## chalcopyrite silver gallium selenide (I4̄2d, no. 122), +1.5% shear, axes [110] and [001]
DFT-PBEsol results
strain energy: 0.399 meV atom⁻¹
τ_shear: 0.347 GPa

## Nb₈V (I4/mmm, no. 139)
GFN1-xTB (tight binding) results
atomic volume: 17.8 Å³ per atom

## MgSe₄Te₂Zn₅ (P31m, no. 157)
DFT-HSE06 results
calculated minimum direct energy gap: 2.238 eV

## CdHg₂Se₂Te₃Zn₂ (P1, no. 1), Cm chemical order, 46% hetero-pairs
PET-OMAD-S (machine-learned potential) results
atomic volume: 29.4 Å³ per atom

## Nb₃Se₈V (P6̄m2, no. 187)
rVV10 results
C13: 15.95 GPa
C33: 49.80 GPa
C44: 11.73 GPa
largest atomic spin magnetic moment: 0.991 μB
Poisson's ratio (Hill): 0.270

## FLa₂NS (C2/m, no. 12)
SG4 results
calculated E_gap: 1.96 eV

## C₂N₃Ta₂W₃ (P3m1, no. 156)
DFT-PBEsol results
formation enthalpy: -0.64 eV atom⁻¹

## ordered NiSn₀.₂₅Si₀.₇₅ (Cmm2, no. 35)
DFT-r2SCAN results
atomic volume: 12.7 Å³ per atom